We ran PBEsol on Au2CeSi2 (I4/mmm) and found that its formation enthalpy is -0.63 eV/atom. We ran SevenNet-l3i5 (machine-learned potential) on Na2TlPTe4 (I-42m) (remark: doubtful: it relaxed to a cell whose proportions differ from the given one's by over 8%) and found that its formation enthalpy is -0.40 eV/atom. We ran r2SCAN on SnCd3SSe3 (I4mm) and found that its formation enthalpy is -0.58 eV/atom. When B2Ba2MnO6 (R-3m) is calculated with r2SCAN+rVV10 (remark: not the ground state), the formation enthalpy is -2.90 eV/atom. When CoO10Si4 (P4/ncc) is calculated with r2SCAN+rVV10, the formation enthalpy is -2.50 eV/atom. We ran PBEsol on Li8O8SnZr (Amm2) and found that its formation enthalpy is -2.20 eV/atom. When F6ITl (R-3m) is calculated with PBEsol, the formation enthalpy is -1.69 eV/atom. We ran MACE-MPA-0 (machine-learned potential) on Au2MgY (P63/mmc) and found that its formation enthalpy is -0.77 eV/atom. When As4Ga2In3N (Cm) is calculated with PET-OMAD-S (machine-learned potential), the formation enthalpy is -0.16 eV/atom. We ran LDA on C10H10F6IN2P (C2/m) (remark: doubtful: it includes the strain energy of another functional's geometry) and found that its formation enthalpy is -0.75 eV/atom. We ran r2SCAN+D3(BJ)-ATM on CdClSbSe2 (C2/m) and found that its formation enthalpy is -0.70 eV/atom. We ran PBEsol on Ca2Cu3Ga (R-3m) and found that its formation enthalpy is -0.21 eV/atom. When BrFPb (P4/nmm) is calculated with PET-MAD-S 1.6 (machine-learned potential) (remark: doubtful: it includes the strain energy of another functional's geometry), the formation enthalpy is -1.94 eV/atom. When LiAgScAlS4 (I-4) is calculated with PBEsol, the formation enthalpy is -1.20 eV/atom. We ran r2SCAN on Mo4Pd3Pt (Fmm2) and found that its formation enthalpy is -0.09 eV/atom. When Ga5NP4 (Imm2) is calculated with LDA (remark: doubtful: it includes the strain energy of another functional's geometry), the formation enthalpy is -0.41 eV/atom. We ran MS1 on Nb2V2Si4As3P (I4mm) and found that its formation enthalpy is -0.47 eV/atom. When tellurium disulfide (P63/mmc) is calculated with r2SCAN-L (remark: doubtful: it includes the strain energy of another functional's geometry), the formation enthalpy is 0.33 eV/atom. When GaGdO3 (Cmcm) is calculated with SevenNet-0 (machine-learned potential), the formation enthalpy is -2.62 eV/atom. When PbS3Se2Zn4 (C2/m) is calculated with N12 (remark: doubtful: it includes the strain energy of another functional's geometry), the formation enthalpy is -0.39 eV/atom. We ran vdW-DF-C09 on Ba2HfTaO6 (P4/mmm) and found that its formation enthalpy is -3.50 eV/atom. When Pb2CaB2Se6 (C2/m) is calculated with WC (remark: doubtful: it includes the strain energy of another functional's geometry), the formation enthalpy is -0.45 eV/atom. When Ag2Ga2SSe3 (Fmm2) is calculated with PBEsol, the formation enthalpy is -0.28 eV/atom. When SrRhO6Br (P312) is calculated with HSE06 (remark: doubtful: two programs disagree under PBEsol), the formation enthalpy is -0.83 eV/atom. We ran LDA on C2SeSn4Te (P-6m2) and found that its formation enthalpy is 0.74 eV/atom. When Ga2In3Sb5 (C2) is calculated with PBEsol, the formation enthalpy is -0.09 eV/atom. When Hf3Ru2Ni (I4/mmm) (I4/mmm order with 56% unlike pairs) is calculated with PBEsol, the formation enthalpy is -0.62 eV/atom. When Ti2Ru (P-3m1) is calculated with HSE06, the formation enthalpy is -0.65 eV/atom. We ran LDA on CuCdAlSe3 (Cm) (remark: doubtful: it includes the strain energy of another functional's geometry) and found that its formation enthalpy is -0.56 eV/atom. When Cu4LiAl (C2/m) is calculated with r2SCAN, the formation enthalpy is -0.11 eV/atom. When Cd5HgSe3Te3 (Pm) is calculated with WC, the formation enthalpy is -0.33 eV/atom. When ZrSn2S4Se2 (C2/m) is calculated with rev-vdW-DF2, the formation enthalpy is -0.77 eV/atom.